DFT results

formula	symmetry	system	functional	remark	result
NbRh	Pmma	+4.5% shear deformation between [010] and [100]	r2SCAN meta-GGA	-	near-Fermi-level density of states (DOS, window half-width ≈ 0.2 eV) 0.939 states/eV per atom; Fermi velocity averaged over the Fermi surface 4.157 10⁵ m/s; total energy per atom referenced to zero strain 5.503 meV atom⁻¹; shearing stress (τ) 2.552 GPa
BiCuH4	Cmmm	external pressure of 1 GPa	r2SCAN+D3(BJ)-ATM	-	near-Fermi-level density of states (DOS, window half-width ≈ 0.2 eV) 0.179 states/eV per atom
TiMoPt3Co3	P-4m2	on the lattice of TiMoRu3Co3	revTPSS	-	near-Fermi-level density of states (DOS, window half-width ≈ 0.2 eV) 0.677 states/eV per atom; spin polarization ratio near the Fermi energy -14.37 %; largest atomic spin magnetic moment 0.828 μB
Al5CuNi4	P4/m	-	DFT-LDA	doubtful: the average over energy may be far from the value at the Fermi level itself, and can even change the other way	near-Fermi-level density of states (DOS, window half-width ≈ 0.2 eV) 0.336 states/eV per atom